orthorhombic ordered Ta0.5Nb0.5As0.5P0.5 [Pmm2], (001)-plane biaxial strain: -2% by r2SCAN-L -> volume 16 Å³ per atom